DFT results

Compound  Case  Theory  Remark  Only stable charge state within the gap of amorphous In₃GaZn₂O₈ [e]
In-site W near the a-Al₂O₃/a-In₃GaZn₂O₈ interface  distance from interface 1 into the amorphous In₃GaZn₂O₈: 0.3 Å  r2SCAN  one site in one model; shallow levels aren't counted  3
near-interface oxygen vacancy in a-HfO₂/a-In₃GaZn₂O₈  3.4 Å from interface 2 in a-HfO₂, coordinated by 4 Hf  HSE06  one site in one model; shallow levels aren't counted; a lower structure may be missing  2